[DFT (r2SCAN)] AlCo3Nb2 in Cmmm: min. optical phonon freq. at Γ (imag. as negative) = 50.70 cm^-1
[DFT-PBEsol] KPSSe2 in Immm: min. optical phonon freq. at Γ (imag. as negative) = -36.09 cm^-1
[DFT (LDA)] CuNi4Y in F-43m: min. optical phonon freq. at Γ (imag. as negative) = 115.5 cm^-1
[DFT (r2SCAN)] InGaAl2P2Sb2 in P2: min. optical phonon freq. at Γ (imag. as negative) = 61.32 cm^-1
[BLYP] Zn2Pt2LaBa in P-3m1: min. optical phonon freq. at Γ (imag. as negative) = 51.67 cm^-1
[DFT-PBEsol] ZnBaO2 in R-3m, at a pressure of 1 GPa: min. optical phonon freq. at Γ (imag. as negative) = 104.2 cm^-1, direction-averaged lattice contribution to the thermal conductivity at room temperature = 8.085 W/m-K, in-plane (⊥ c) lattice thermal conductivity at room temperature = 7.010 W/m-K, c-axis lattice thermal conductivity at room temperature = 10.23 W/m-K, isotopically pure lattice thermal conductivity κ_pure at room temperature, averaged over x, y and z = 8.150 W/m-K
[DFT (r2SCAN)] Ca2Cu4SeO3 in Cm: min. optical phonon freq. at Γ (imag. as negative) = 51.92 cm^-1
[DFT-PBEsol] PdIrBaO6 in P312: min. optical phonon freq. at Γ (imag. as negative) = 88.25 cm^-1
[DFT-PBEsol] SnPdZr in P63mc: min. optical phonon freq. at Γ (imag. as negative) = 87.80 cm^-1
[PET-OMat-S (machine-learned potential)] Sc2CH2 in P-3m1, -0.5% (0001) biaxial strain: min. optical phonon freq. at Γ (imag. as negative) = 203.1 cm^-1
[DFT-PBEsol] Sr2RbCsP2 in P4mm, same cell size and shape as CsRbSr2As2: min. optical phonon freq. at Γ (imag. as negative) = 24.49 cm^-1
[rVV10] Sn3Se4Te2 in P-3m1: min. optical phonon freq. at Γ (imag. as negative) = 19.73 cm^-1
[DFT-PBEsol] Al2Mg6Ba in P4/mmm: min. optical phonon freq. at Γ (imag. as negative) = 94.73 cm^-1
[DFT (r2SCAN)] tetragonal InAgSe2, [110] axis strained uniaxially by -4.5%: min. optical phonon freq. at Γ (imag. as negative) = 22.02 cm^-1
[DFT-PBEsol] Zn3S2Te in I-4m2, [001] axis strained uniaxially by -1%: min. optical phonon freq. at Γ (imag. as negative) = 62.39 cm^-1, direction-averaged lattice contribution to the thermal conductivity at room temperature = 12.13 W/m-K, in-plane (⊥ c) lattice thermal conductivity at room temperature = 14.00 W/m-K, isotopically pure lattice thermal conductivity κ_pure at room temperature, averaged over x, y and z = 12.80 W/m-K
[DFT (r2SCAN)] TaSi in Cmcm: min. optical phonon freq. at Γ (imag. as negative) = 141.9 cm^-1